Simulation summary

1. hexagonal scandium nickel aluminum silicide ScNi2Al2Si (P-62m, no. 189): r2SCAN meta-GGA atomic volume 14.2 A^3/atom
2. hexagonal Sc2Fe3Ru intermetallic (P63/mmc, no. 194), double counting: fixed, bands: r2scan, kelvin: 600: r2SCAN+DMFT at 600 K with a fixed double counting, paramagnetic DMFT-calculated electronic gap of the paramagnet 0.0 eV, largest long-lived local moment along one axis in paramagnetic DMFT 1.00 Bohr magnetons, maximum instantaneous local moment along a single axis (DMFT) 2.04 Bohr magnetons
3. monoclinic sodium tin selenide Na2Sn2Se3 (Cc, no. 9): rev-vdW-DF2 atomic volume 28.5 A^3/atom
4. tetragonal Mn2IrAl intermetallic (I-4m2, no. 119): r2SCAN meta-GGA formation energy -0.58 eV atom⁻¹
5. Be4Sn5As4 (F-43m): HSE06 hybrid DFT theoretical energy band gap 1.87 eV
6. Fe5Si (P63/mmc): r2SCAN meta-GGA atomic volume 11.9 A^3/atom
7. tetragonal Au2GeMoO6 (P-4, no. 81): r2SCAN meta-GGA D_calc 7.87 g cm⁻³, signed distance to the hull of all other phases (positive above) 110 meV atom⁻¹, cohesive energy Ec 4.63 eV atom⁻¹, density of states at the Fermi energy 0.08 per eV per atom
8. triclinic iridium tantalum oxide IrTa2O7 (P1, no. 1): r2SCAN+rVV10 atomic volume 11.5 A^3/atom
9. orthorhombic LiTl2CuSiTe4 (C222, no. 21): r2SCAN+rVV10 atomic volume 28.0 A^3/atom
10. trigonal ReCoCu2AuGe (P31m, no. 157): r2SCAN meta-GGA formation energy 0.03 eV atom⁻¹
11. orthorhombic CoMnGaCrN4 (Amm2, no. 38): r2SCAN meta-GGA magnetic moment per atom 0.00 μB/atom
12. cubic magnesium cobalt oxide Mg2CoO4 (Fd-3m, no. 227): r2SCAN+U rigidity modulus 89 GPa, tensile modulus 226 GPa